DFT results

At the r2SCAN level, Cu₂Ga₂TeSe₃ (space group C2) shows a shear modulus of 31 GPa and a Young's modulus of 80 GPa.
According to HSE06 with spin-orbit coupling, ordered In₀.₃Al₀.₇Sb (space group C222) has a computed band gap of 1.32 eV.
At the r2SCAN+rVV10 level, the lead beryllium sulfide Pb₂₆BeS₂₇ (space group R3m) shows a net moment of 0.00 μB per atom.
According to r2SCAN+rVV10, the cesium bismuth telluride CsBiTe₂ (space group R-3m) (elements: metals) has an energy of the cheapest swap of two unlike atoms of 2.19 eV.
At the PBEsol level, the (130) face of titanium aluminum germanide Ti₃Al₆Ge (space group Cmmm) shows a work function of 4.29 eV.
At the PBEsol level, the (10-12) surface of UCoGeH2 (space group P63/mmc) shows a work function of 3.74 eV.
According to HSE06, Si₉N₁₁ (space group P6/m) has a computed band gap of 3.54 eV.
At the HSE06 level, the potassium copper oxide KCuO (space group Ibca) shows an energy above competing phases of 28 meV/atom.
At the r2SCAN level, the sodium lanthanum cobalt oxide NaLa₂CoO₆ (space group P2₁/c) (element: O) shows an energy of a vacancy of O in a face of -0.03 eV.
At the r2SCAN+D4 level, Ga₄Sb₃S₄ (space group C2) (spin polarization neglected) shows an energy of formation of -0.53 eV per atom.
According to r2SCAN, the niobium molybdenum oxide Nb₄MoO₁₃ (space group P1) has a net moment of 0.00 μB per atom.
According to HSE06, MgHfO₃ (magnesium hafnate) (space group R-3) has a computed least direct gap of 6.77 eV and a computed band gap with spin-orbit coupling of 6.72 eV.
According to r2SCAN+U, the (0001) surface of Al3MoO6 (space group R32) has a surface energy of 1.59 J/m².
At the r2SCAN+rVV10 level, Be₅Sb₂Te₄ (space group I4₁/amd) shows a computed band gap of 1.00 eV.
According to r2SCAN+rVV10, NaTeO₃F (space group P2₁/c) has a bulk modulus of 43 GPa.
At the HSE06+D3 level, LiAlTe₂ (lithium aluminum telluride) (space group Pna2₁) shows an energy of formation of -0.79 eV per atom.
At the r2SCAN level, the iron gallium germanide Fe₆GaGe (space group Fm-3m) shows a computed band gap of 0.00 eV.
According to r2SCAN+rVV10, the (01-11) face of Sc₂Ta₂W₃Re₂ intermetallic (space group P-3m1) has a surface energy of 3.13 J/m².
According to r2SCAN, the barium uranium phosphide BaUP₂ (space group R-3m) has a volume of 28.4 Å³ per atom.
According to r2SCAN, the cesium lutetium oxide CsLuO₂ (space group P6₃/mmc) has an energy of formation of -2.86 eV per atom.
At the r2SCAN level, NiZnAl₂ intermetallic (space group Fm-3m) shows a computed band gap of 0.00 eV.
At the r2SCAN+U+rVV10 level, Mn3H13P7O17 (space group P1) shows a shear modulus of 7 GPa and a Young's modulus of 18 GPa.
According to r2SCAN, the calcium gallium oxide Ca₃GaO (space group Pm-3m) has a density of 3.15 g/cm³, an energy above competing phases of 14 meV/atom, a cohesive energy of 3.90 eV/atom and a states at Fermi level of 0.31 per eV per atom.
According to HSE06, Mg2GeTe2Se2 (space group C2) has a computed band gap of 1.50 eV.